Q: What does HSE give for CaCrMnP2 (space group I-4m2, no. 119) (+3% biaxial strain in the (100) plane)?
A: The calculated band gap is 0.00 eV.

Task: estimate the DFT-LDA result for NaAuSe (space group F-43m, no. 216) (on the lattice of NaAgSe).
Answer: calculated band gap 0.00 eV

When unstrained SiO2 (phase not stated) is measured, the band gap is 9.0 eV (300 K).
Task: estimate the sX-LDA result for beta-cristobalite SiO2 (space group I-42d) (+1% uniaxial strain along [110]).
Answer: calculated band gap 7.35 eV

Task: estimate the HSE03 result for Ba2Au2Zn (space group Immm, no. 71).
Answer: calculated band gap 0.00 eV

Task: estimate the HSE result for Al7P2As3Sb2 (space group R3m) (-1.5% biaxial strain in the (10-10) plane).
Answer: calculated band gap 0.74 eV

Task: estimate the HSE result for MgHg3O4 (space group I4/mmm, no. 139).
Answer: calculated band gap 0.00 eV

Q: What does HSE give for Al3PAs2 (space group Imm2)?
A: The calculated band gap is 2.13 eV.

Task: estimate the HSE result for HP3-SiS2.
Answer: calculated band gap 4.16 eV